Simulation summary

At the PBEsol level, brownmillerite dicalcium aluminate shows a V/N of 11.3 Å³ per atom.
At the HISS level, the (100) surface of MgMnBi2S4Br2 (C2/m) (12.5 Å film) (remark: not the ground state; doubtful: it includes the strain energy of another functional's geometry) shows a surface energy per unit area of 0.35 J/m2.
At the r2SCAN+D3(BJ) level, a Ga(Ti) center in CsNaTiO₃ (Cmcm) (1/8 substitution) shows a total spin moment ms of the cell of 1 Bohr magnetons and a largest atomic spin magnetic moment of 0.767 Bohr magnetons.
According to SevenNet-0 (machine-learned potential), CoCuAl₂ (Fm3̄m) has a modulus of rigidity (Hill average) of 22.52 GPa, an isotropic Young's modulus in the Voigt–Reuss–Hill (VRH) scheme of 64.32 GPa, a stiffness matrix element C11 of 161.4 GPa, a stiffness matrix element C12 of 143.4 GPa, a stiffness matrix element C44 of 40.86 GPa and a νH of 0.428.
At the HSE06 level, a B(Si) center in CaZrSi₂O₇ (C2) (1/6 substitution) (remark: doubtful: it includes the strain energy of another functional's geometry) shows an energy of substitution of 4.40 eV.
According to PBEsol, the Cd₂HgSe₂Te (010) surface (Cm) (film thickness 4.4 Å) has a valence band maximum below the vacuum level of 5.47 eV.
At the HSE06 level, a V(Al)× center (site 7 of 8) in TiW₂MoAl₁₂ (Pmm2) (periodic cell with 32 atoms) shows a density of states N(E) averaged over approximately EF ± 0.4 eV of 0.169 states/eV per atom.
At the PET-OMAD-S (machine-learned potential) level, a N(C)× center (next to 6 Hf) in Hf₃Zr₂C₂N₃ (Cm) (30-atom supercell, referenced to the pure elements) shows a defect formation enthalpy ΔHf of -1.72 eV.
At the LDA level, a Ge(Sb) center in CsRbCd₂Sb₂ (P3̄m1) (1/8 substitution) (remark: doubtful: the run may have ended in a false, metastable or unconverged electronic or spin state) shows a total spin moment ms of the cell of 0.000 Bohr magnetons and a largest atomic spin magnetic moment of 0.000 Bohr magnetons.
According to SevenNet-0 (machine-learned potential), the Ca₂CoTeO₆ (010) surface (P2₁/c) (film thickness 11.2 Å) has a surface energy per unit area of 1.00 J/m2.
According to MACE-MPA-0 (machine-learned potential), an Au(Pd) center (site 1 of 5) in MgHf₃Pd₁₂ (P4/mmm) (1/24 substitution) has an energy of substitution of 0.02 eV.
At the rev-vdW-DF2 level, Ca6S2OCl6 (P-31m) (remark: doubtful: it includes the strain energy of another functional's geometry) shows a formation enthalpy of -2.54 eV/atom.
At the r2SCAN level, RaRhF₆ (R3̄m) shows a unit-cell edge length a of 7.601 angstrom, a unit-cell edge length c of 7.332 angstrom, a density of 6.016 g/cc, an average distance from each atom to its closest neighbor of 2.034 angstrom and a smallest interatomic separation of 1.917 angstrom.
At the MACE-MPA-0 (machine-learned potential) level, P substituting for N (6-fold site) in Mg3MnN3 (Cmcm) (1 in 12) (remark: doubtful: it relaxed to a cell whose proportions differ from the given one's by over 8%) shows an energy of substitution of 1.61 eV.
At the PBEsol level, Sc₃HfC₂S₂ (P3m1) shows a V/N of 14.8 Å³ per atom.
At the r2SCAN level, HfTi₂ZrO₈ (I4̄) (remark: doubtful) shows a formation enthalpy of -3.54 eV/atom.
According to HSE06, Th3P4-type La₃S₄ (remark: doubtful: the average over energy may be far from the value at the Fermi level itself, and can even change the other way) has a density of states N(E) averaged over approximately EF ± 0.4 eV of 0.573 states/eV per atom.
At the r2SCAN level, a S(Cl) center in CuH₃NCl (I2₁3) (1/8 substitution) shows an average nearest-neighbor distance at the doped site of 2.141 angstrom and a relative change in volume per atom of 1.066 %.
According to r2SCAN, the Rh₈Ni (110) surface (I4/mmm) (film thickness 11.3 Å) has a workfunction of 5.10 eV.
According to HSE06, a neutral Ge vacancy (5-fold site) in Sr2Ag4SnGe3 (P-4m2) (30-atom cell) has a density of states N(E) averaged over approximately EF ± 0.4 eV of 0.372 states/eV per atom.
According to HSE06, a Srᵢ× center in Sr₂NiH₅ (I4mm) (periodic cell with 32 atoms) has a near-EF spin polarization of -2.76 % and a largest atomic spin magnetic moment of 0.773 Bohr magnetons.
At the r2SCAN level, the (110) surface of V3Rh2 (I4/mmm) (8.3 Å film) shows a calculated band gap Eg of 0.00 eV.
According to HSE06, a V(Si)× center (site 6 of 8) in GeSi₄C₂ (Cm) (42-atom supercell, referenced to the pure elements) (remark: doubtful: it includes the strain energy of another functional's geometry) has a defect formation enthalpy ΔHf of -1.02 eV.
According to PBEsol, TiWSi4 (C2/m) has a formation enthalpy of -0.33 eV/atom.
According to HSE06, the YWO₄ (010) surface (C2/c) (film thickness 5.5 Å) (remark: doubtful: the cell's symmetry or starting geometry may have kept it from a lower structure) has a density of states N(E) averaged over approximately EF ± 0.2 eV of 0.286 states/eV per atom.
According to LDA, a Te(Se)× center (next to 3 Hf) in HfZrSe₂Te₂ (P3̄m1) (periodic cell with 48 atoms) has a density of states N(E) averaged over approximately EF ± 0.4 eV of 0.247 states/eV per atom.
At the r2SCAN+D3(BJ)-ATM level, a V(Cs)× center in CsTaP₂O₈ (C2/m) (periodic cell with 48 atoms) shows a largest atomic spin magnetic moment of 0.074 Bohr magnetons.
According to WC, GaAl4P4As (I-4) has a calculated max. energy gap near EF of 1.442 eV and a calculated E_gap (HOMO-LUMO) of 1.442 eV.
At the PET-MAD-S 1.6 (machine-learned potential) level, Pb₂HgSnTe₃Se (Pm) shows a compression modulus of 23 GPa.
At the r2SCAN+rVV10 level, Ni substituting for Si (site 5 of 5) in SiC (P3m1) (1 in 35) shows an energy of substitution of 4.43 eV.
According to r2SCAN, the (110) surface of Sr4CaO5 (I4/m) (16.9 Å film) has a CBM depth below vacuum of 0.81 eV.
According to PBEsol, Co₂Ni₃ (R3̄m) has a formation enthalpy of 0.00 eV/atom.